[r2SCAN] near-interfacial V_O defect with one H atom added, a-Al2O3 on a-InGa3Zn2O8, depth in a-Al2O3 = 0.4 Å, relative to interface 2 (remark: one site in one model; includes a wider rearrangement of the stack; a lower structure may be missing; the passivant doesn't stay bonded at the defect; not checked against measurements): E_b(H) referenced to H interstitial 4.1 Å inside a-Al2O3, bound > 0, E_F = E_V of a-InGa3Zn2O8 = 0.11 eV, binding energy relative to interstitial H 4.1 Å into amorphous Al2O3, bound positive, midgap Fermi level of amorphous InGa3Zn2O8 = 0.11 eV, E_B, positive when bound, relative to interstitial H 4.1 Å deep in amorphous Al2O3, E_F = E_CBM of amorphous InGa3Zn2O8 = 0.11 eV
[r²SCAN+rVV10 on rescaled PBEsol geometries] Pt (Fm-3m), A step (close-packed, with a square microfacet) on the (111) surface, unreconstructed, one layer high, from the vicinal (557) surface with terraces 13.6 Å wide (remark: run without spin, though a magnetic state lies lower; rough, as it depends on the slab's thickness; such dipoles came out smaller than the few measured ones): step dipole per period along the edge (positive values lower the work function) = 0.085 D
[r2SCAN] baddeleyite-type hafnium dioxide, substitutional ruthenium on the hafnium site (RuHf), spin-polarized, total moment 3 μB at charge state +1 and 2 μB at charge state 0 (remark: this method missed its lab check): (0/+1) level relative to the valence band maximum = 1.36 eV, (0/+1) level's depth below the conduction band minimum = 3.22 eV
[r²SCAN+rVV10] α-cristobalite SiO2(101) with 4.9 single silanols per nm², reaction O-Hf(MeCp)2(OMe)* + NH3 → O-Hf(MeCp)2(NH2)* + MeOH (co-reactant's ligand exchange; following O-H* + Hf(MeCp)2Me(OMe) → O-Hf(MeCp)2(OMe)* + CH4; the grafted Hf is bonded to one O of the surface), 1.63 nm² cell (remark: not checked against measurements): E_ads before reaction (negative = bound) = -0.51 eV, reaction energy ΔE, separated reactants → separated products = 0.78 eV, reaction energy at the most stable site found, from separated reactants to separated products = 0.70 eV, energy change from separated reactants to products still adsorbed on the surface = 0.17 eV, desorption energy of the gas-phase product = 0.61 eV
[HSE06] diamond cubic Si (Fd-3m), C on Si's site next to N on Si's site, charge 0, spin 1/2, about C3v symmetry, nucleus: Si with 1 C at 1.90 Å and 3 Si at 2.38 to 2.41 Å, 1.9 Å from the atom with the most spin, mean of 3 alike (remark: sensitive to the k-mesh; rough, as it's sensitive to the k-mesh; the isotropic part lacks core polarization): ²⁹Si isotropic hyperfine coupling constant = 34.8 MHz, ²⁹Si anisotropic hyperfine parameter b (with A∥ = a + 2b) = 0.78 MHz
[HSE06] interstitial O near the Si(110)/SiO2 interface, 0.3 Å into Si from interface 1, 3 Si bonds at q = +2, 2 Si bonds at q = 0 (remark: one site in one model; one charge is only metastable; its depth differs with its charge; this method missed its lab check): E(+1/0) − E_V, with E_V of amorphous SiO2 = 2.07 eV, energy from the +1/0 transition level up to the amorphous SiO2 CBM = 5.41 eV
[r²SCAN+rVV10] Nb on Rh(100) in pseudomorphic registry (remark: this method missed its lab check on wetting): energy change per atom on transferring metal from its unstrained bulk to monolayer 1 (negative when it wets) = -0.27 eV, per-atom energy of added monolayer 2 with the unstrained bulk metal as zero = -0.13 eV, per-atom energy of added monolayer 3 with the unstrained bulk metal as zero = 0.21 eV, Δγ = (E_ML/sub − E_sub − N E_bulk)/A = -0.60 J/m², cohesive energy per atom of the first monolayer on the substrate, including film–substrate bonding, vs. free atoms (positive = bound) = 7.03 eV, energy cost per atom of placing the first monolayer in the second layer, with the substrate's top layer above it = -0.85 eV
[r²SCAN+rVV10 with HSE06 band edges] zinc-blende indium(III) antimonide, substitutional arsenic on the antimony site (AsSb), using elemental reference phases for the atomic chemical potentials (remark: an unsure finite-size correction; not checked against measurements): defect formation energy with E_F halfway between the VBM and CBM = -0.18 eV, energetically most favorable charge state, Fermi level halfway between VBM and CBM = 0.00 e